Computed values

With ωB97M-V//ωB97X-D3(BJ), we obtain for the gas-phase dissociation LaCl2(NEtMe) → LaCl2 + NEtMe (remark: not checked against measurements) a bond dissociation energy at 0 K of 3.84 eV.
With harmonic transition-state theory on r²SCAN+rVV10//rev-vdW-DF2, we obtain for the surface reaction MoO2(CH3)I_ads → MoO2I_ads + CH3_ads over Mo(321) (remark: the same calculation in rev-vdW-DF2 missed its lab check on barriers; only an estimate, as no saddle converged) a log10 of the forward rate constant in s⁻¹ (200 °C) of 7.8, a log10 of the forward rate constant in s⁻¹ (300 °C) of 8.9, a log10 of the forward rate constant in s⁻¹ (400 °C) of 9.6 and a log10 of the backward rate constant in s⁻¹ (300 °C, per site at unit coverages) of 5.1.
With PBEsol + a wind-force scattering model, we obtain for the jump of one host Lu atom into a neighboring Lu vacancy in LuAl3 in No. 221 (migration path of 4.16 Å, initial-to-final site vector (1, 0, 0) in crystal coordinates) (remark: the same calculation in r2SCAN missed its lab check; another atom leaves its site on the way; its sign is often wrong in transition metals) an electron-wind coefficient K, the wind's effective charge times the resistivity (negative if pushed along the electron flow) (current along the jump) of -232 μΩ cm.
With B2GP-PLYP-D3(BJ)//ωB97X-D3(BJ), we obtain for gaseous Ru(CO)(PF3) (name: carbonyl(trifluorophosphine)ruthenium) (remark: not checked against measurements; a ground state's spin is unsure; spin-contaminated) a vertical electron affinity of 1.07 eV.
Calculations on an arsenic vacancy (VAs) in zinc blende gallium monoarsenide (charge +2, spin 1/2, about C3v symmetry, nucleus: As with 4 Ga at 2.45 to 2.46 Å, 6.02 Å from the atom with the most spin, mean of 3 alike) with PBEsol on HSE06 geometries (remark: this charge is never the stable one; the isotropic part lacks core polarization; in a test radical the isotropic part was over 25% off the all-electron value) yield an isotropic ⁷⁵As hyperfine coupling a of 8.58 MHz and an axial ⁷⁵As hyperfine coupling b (A∥ = a + 2b) of 3.28 MHz.
With CCSD(T)//ωB97X-D3(BJ), we obtain for gaseous LuCl3 (name: lutetium trichloride) (remark: not checked against measurements) a vertical ionization energy of 11.71 eV, an adiabatic ionization energy of 10.85 eV, a vertical electron affinity of 1.34 eV, an adiabatic electron affinity of 1.58 eV and an anion vertical detachment energy of 1.73 eV.
Calculations on gaseous ZrF4(py) (name: tetrafluoro(pyridine)zirconium) with ωB97M-V//ωB97X-D3(BJ) (remark: not checked against measurements) yield a vertical ionization energy of 10.57 eV, an adiabatic ionization energy (the cation is in loosely held pieces) of 9.94 eV, a vertical electron affinity of 0.33 eV, an adiabatic electron affinity of 0.99 eV and an anion vertical detachment energy of 1.62 eV.
Calculations on the gas-phase dissociative electron attachment e⁻ + NbCl4(NHMe) → NbCl3(NHMe) + Cl⁻ with B2GP-PLYP-D3(BJ)//ωB97X-D3(BJ) (remark: not checked against measurements) yield a thermochemical threshold energy at 0 K of -0.36 eV.
With optB88-vdW//rev-vdW-DF2, we obtain for *CH3CH → *CH2CH + *H on Al3Ta(110) (Al-terminated) (remark: not checked against measurements) a reaction energy (each species adsorbed separately) of 0.74 eV.
Calculations on near-interfacial O_i defect in an a-Al2O3/a-InGaZnO4 stack (5.3 Å into the amorphous InGaZnO4 from interface 2, bonded to 1 Ga + 1 O + 1 Zn at charge +2, bonded to 1 Ga + 2 In at charge -2) with TASK (remark: one site in one model; the glass itself may hold the carrier; not converged with the cell's size; its depth differs with its charge; the same calculation in HSE06 missed its lab check) yield a transition level above valence band of amorphous InGaZnO4 (0/-2) of 0.83 eV.
With harmonic transition-state theory on rev-vdW-DF2, we obtain for the dissociation step *Co(PF2)(PF3) → *Co(PF2) + *PF3 on the (110) facet of CoAl terminated by both Al and Co (remark: this method missed its lab check on barriers; the saddle has no imaginary mode on a rigid slab; an earlier saddle may be higher) a log10 of the forward rate constant in s⁻¹ (200 °C) of 10.5, a log10 of the forward rate constant in s⁻¹ (300 °C) of 10.8, a log10 of the forward rate constant in s⁻¹ (400 °C) of 11.1 and a log10 of the backward rate constant in s⁻¹ (300 °C, per site at unit coverages) of 10.1.
With DFT (r2SCAN), we obtain for tungsten substituting for gallium (WGa) in alpha-gallium sesquioxide in No. 167 a Bader charge of the W atom (defect charge +3) of 3.17 e, a Bader charge of the W atom (defect charge +2) of 2.83 e, a Bader charge of the W atom (defect charge +1) of 2.44 e and a Bader charge of the W atom (defect charge 0) of 1.97 e.
With rev-vdW-DF2//r²SCAN+rVV10, we obtain for the etch step F2(g) → F (on a further Si) + F (on its neighbour Si and a further Ge), with the surface's Si-Ge parted (the first reaction of F2 near the Si-Ge dimer bond of (*Ge)(*GeF)(*Si)SiF) on Si0.5Ge0.5(100) 2×1 with a single F bonded to each dimer atom (initial bond lengths at one Si site: Si–F 1.59 Å, Si–Si 2.36 Å, Si–Ge 2.39 and 2.47 Å, cell area 1.22 nm²) (remark: not checked against measurements; one random arrangement of the alloy) an adsorption energy before reaction (negative if bound) of -0.14 eV and a reaction energy (from the separated reactants to the product) of -5.41 eV.
Calculations on the gas-phase dissociation SiCl3(NMe2) → SiCl2(NMe2) + Cl with CCSD(T)//ωB97X-D3(BJ) (remark: not checked against measurements) yield a bond dissociation energy at 0 K of 4.74 eV.
With DFT (PBEsol), we obtain for oxygen in an interstitial position (O_i) in gold (Au) in No. 225 (in the most stable geometry along its diffusion pathway) (remark: this method missed its lab check) an isotropic principal value of the elastic dipole (positive if it expands the crystal) of 15.2 eV.
With DFT (LDA), we obtain for perovskite SrTiO3 with 1 Ti replaced by Hf in a supercell of 4 formula units ((001) film, +1% epitaxial strain, P1 structure) (remark: not checked against measurements; for one orientation of the dopants) a strain energy relative to the stress-free cell of 19.9 meV per formula unit and a mean in-plane stress (positive if tensile) of 3.2 GPa.